Simulation summary

* ferroelectric orthorhombic hafnium oxide, pair made of a Sc dopant on a Hf site and a C dopant on an O site, charge 0, spin 1/2, on the O site with 3 Hf at a mean 2.10 Å, about C1 symmetry, nucleus: Hf with 6 O at 2.08 to 2.31 Å and 1 C at 2.35 Å, 2.35 Å from the atom with the most spin: PBEsol on HSE06 geometries (remark: this charge is never the stable one; the electron may be partly the host's own; the isotropic part lacks core polarization) ¹⁷⁷Hf isotropic hyperfine parameter a_iso 107 MHz, dipolar ¹⁷⁷Hf hyperfine coupling constant T (A∥ = a_iso + 2T) 8.39 MHz